{"formula": "Cu2CdGeSTe3", "sg": "Cm", "xc": "r2SCAN+D3(BJ)", "remark": "doubtful: the gap is so narrow that the bands may be inverted", "electron effective mass [m_e]": 0.21}
{"formula": "ordered Sn1.5Si1.5N4", "sg": "Imm2", "xc": "HSE06", "remark": "doubtful: two programs disagree under PBEsol", "formation enthalpy [eV per atom]": -0.18}
{"formula": "Cs2HgClBr3", "sg": "Immm", "xc": "HSE06", "calculated energy band gap [eV]": 2.35}
{"formula": "Ti3Pd4", "sg": "I4/mmm", "case": "(001) surface, thickness t = 10.2 Å", "xc": "r²SCAN", "surface energy per unit area [J/m²]": 2.22}
{"formula": "SrCo2GeN", "sg": "Cmcm", "case": "neutral vacant cobalt site (VCo), 30-atom supercell, elemental reference states", "xc": "r²SCAN", "remark": "doubtful: the cells may be in different spin or electronic states, so their differences needn't come from the stated change", "formation energy [eV]": 0.77}
{"formula": "Ti8PbO9", "sg": "R3m", "case": "small pair separation", "xc": "HISS", "DOS near E_F (about ±0.4 eV) [states/eV per atom]": 0.203}
{"formula": "AgCrO3F", "sg": "C2/m", "xc": "HSE06+D3", "average volume per atom [Å3/atom]": 15.5}
{"formula": "Bi2Sb2S3Se3", "case": "sheet", "xc": "PBEsol", "unit cell dimension a [Å]": 3.963, "cell length b [Å]": 9.867, "thickness t measured between outermost atomic centres [Å]": 5.892}
{"formula": "Li2CaI4", "sg": "C2/m", "case": "(110) surface, thickness t = 17.3 Å", "xc": "PBEsol", "surface energy per unit area [J/m²]": 0.19}
{"formula": "Ti3TaCoAl5", "sg": "P4mm", "xc": "PET-OMat-S (machine-learned potential)", "arithmetic mean of the Voigt and Reuss shear moduli [GPa]": 74.55, "polycrystalline Young's modulus (Hill) [GPa]": 186.5, "single-crystal elastic constant C11 [GPa]": 229.1, "single-crystal elastic constant C12 [GPa]": 53.98, "single-crystal elastic constant C13 [GPa]": 97.24, "single-crystal elastic constant C33 [GPa]": 168.7}
{"formula": "ZrTaSn2Se8", "sg": "P2/m", "xc": "OFR2", "DOS near E_F (about ±0.4 eV) [states/eV per atom]": 0.257}
{"formula": "TiMoSiC3", "sg": "P3m1", "case": "neutral C vacancy (site 2 of 6), 48-atom cell, from the pure elements", "xc": "PET-OMAD-S (machine-learned potential)", "formation energy [eV]": 0.03}
{"formula": "SrCrF6", "sg": "R-3m", "case": "(11-20) surface, thickness t = 3.6 Å", "xc": "MS0", "max. atomic spin moment m_s [μB]": 1.872}
{"formula": "Sc2TiB6", "sg": "P6/mmm", "xc": "HSE06", "DOS near E_F (about ±0.2 eV) [states/eV per atom]": 0.214}
{"formula": "Ga3NAsSb", "sg": "Imm2", "case": "(100) surface, 5.6 Å film", "xc": "LDA", "DOS near E_F (about ±0.2 eV) [states/eV per atom]": 0.232}
{"formula": "CuAgAs2O4", "sg": "P1", "xc": "MACE-MPA-0 (machine-learned potential)", "average volume per atom [Å3/atom]": 16.9}
{"formula": "Ge2N2O", "sg": "Cm", "xc": "DD-PBE0", "calculated maximum gap around the Fermi energy [eV]": 5.273, "calculated E_gap (HOMO-LUMO) [eV]": 5.273}
{"formula": "La2AuAl7", "sg": "P4mm", "case": "gallium at the aluminum position (GaAl) (site 2 of 5), substituted fraction x = 1/28", "xc": "r²SCAN", "ΔE_sub [eV]": -0.40}
{"formula": "HfNi4Al3", "sg": "P4/mmm", "case": "Ga substituting for Al (site 3 of 3), 1 in 12", "xc": "r²SCAN", "ΔE_sub [eV]": 0.62}
{"formula": "germanium monosulfide", "sg": "P3m1", "case": "freestanding sheet, thickness of 5 layers", "xc": "rVV10", "average distance from each atom to its closest neighbor [Å]": 2.451, "thickness t measured between outermost atomic centres [Å]": 19.04, "mean interlayer d-spacing [Å]": 4.424}
{"formula": "Zr2RuRh", "sg": "Amm2", "xc": "HSE06", "remark": "doubtful: the cell and its end members may not have kept one structure", "ZrRh–ZrRu mixing energy (Cmcm endmembers as reference) [meV per atom]": -16.26}
{"formula": "Sc2Pd2Pt2Zn3", "sg": "Cm", "xc": "vdW-DF2", "remark": "doubtful: it includes the strain energy of another functional's geometry", "formation enthalpy [eV per atom]": -0.76}
{"formula": "InAu7Ge2", "sg": "I4/mmm", "xc": "r²SCAN", "DOS near E_F (about ±0.2 eV) [states/eV per atom]": 0.338, "arithmetic mean of the Voigt and Reuss shear moduli [GPa]": 11.00, "polycrystalline Young's modulus (Hill) [GPa]": 31.94, "single-crystal elastic constant C11 [GPa]": 128.5, "single-crystal elastic constant C12 [GPa]": 89.51, "single-crystal elastic constant C13 [GPa]": 110.9}
{"formula": "ZnO", "sg": "P3m1", "case": "neutral O interstitial, 30-atom cell, O-rich", "xc": "r²SCAN", "formation energy [eV]": 1.90}
{"formula": "molybdenum nitride trichloride", "sg": "P-1", "case": "neutral vacant nitrogen site (VN) (site 2 of 2), periodic cell with 40 atoms", "xc": "r2SCAN+rVV10", "remark": "doubtful: the result may have an error that comes from the set-up or the analysis", "mean outward relaxation of the nearest neighbours around the defect [Å]": 0.750}
{"formula": "Ti2SnO6", "sg": "P-31m", "case": "indium at the titanium position (InTi), substituted fraction x = 1/6", "xc": "LDA", "remark": "doubtful: the k-mesh, or the interpolation on it, may be too coarse", "net magnetic moment of the simulation cell (spin only) [μB]": 0.926, "max. atomic spin moment m_s [μB]": 0.078}
{"formula": "TaRhP", "sg": "P31m", "case": "neutral carbon in an interstitial position (C_{i}), periodic cell with 27 atoms", "xc": "TM", "remark": "doubtful: the average over energy may be far from the value at the Fermi level itself, and can even change the other way", "DOS near E_F (about ±0.4 eV) [states/eV per atom]": 0.446}
{"formula": "Mg5NiO6", "sg": "C2/m", "case": "neutral vacant oxygen site (VO) (site 1 of 2), 36-atom supercell, elemental reference states", "xc": "PBEsol", "formation energy [eV]": 5.87}
{"formula": "gallium(III) nitride", "sg": "P42/mnm", "xc": "r2SCAN50", "calculated maximum gap around the Fermi energy [eV]": 6.100, "calculated E_gap (HOMO-LUMO) [eV]": 6.100, "measured": "GaN (P63mc): band gap = 3.39 eV (300 K)"}
{"formula": "YIn6", "sg": "P4/nbm", "case": "(101) surface, thickness t = 7.7 Å", "xc": "HSE06", "calculated energy band gap [eV]": 0.00}
{"formula": "Zn5Se2Te3", "sg": "Imm2", "case": "(100) surface, 4.2 Å film", "xc": "LDA", "electron affinity χ [eV]": 3.04}
{"formula": "Ba2MgS2I2", "sg": "I4/mmm", "xc": "HSE06", "calculated energy band gap [eV]": 3.25}